Calculated properties

LDA predicts that a neutral Si vacancy in Ca3CuIn3Si2 [P31m] (27-atom cell, from the pure elements) (remark: doubtful: it includes the strain energy of another functional's geometry) has a formation energy E_f of 0.94 eV.